crystal; space group; system; functional; remark; absolute Seebeck coefficient S(T = 600 K) at doping level N = 1e+18 cm⁻³ [μV/K]; absolute Seebeck coefficient S(T = 600 K) at doping level N = 1e+19 cm⁻³ [μV/K]; absolute Seebeck coefficient S(T = 600 K) at doping level N = 1e+20 cm⁻³ [μV/K]; absolute Seebeck coefficient S(T = 600 K) at doping level N = 1e+21 cm⁻³ [μV/K]
Ti₆BaO₁₃; P1̄; electrons as charge carriers; HSE06 + SOC; The electrons are so heavy that they may hop rather than move in bands, which the calculation assumes; -787; -589; -391; -193
Ag5(PO4)F2; Amm2; holes; r²SCAN + SOC; The undoped crystal's own electrons and holes change the coefficient by 10 μV/K or more up to 10¹⁸ per cm³ at 300 K, up to 10¹⁹ at 600 K and up to 10²⁰ at 900 K, and the second set's often at heavier doping and lower temperature too. Those values, of which some even have their sign reversed, hang on the gap, and on giving electrons and holes the same relaxation time. r2SCAN usually makes a gap too narrow. HSE06 gives these bands a gap of 1.47 eV; -138; 232; 333; 141
Li5Pt2H9; I4/mcm; holes; HSE06 + SOC; -; 628; 436; 239; 68
alpha-V₂Mg₂O₇; -; electrons as charge carriers; HSE06 + SOC; The electrons are so heavy that they may hop rather than move in bands, which the calculation assumes; -877; -678; -480; -283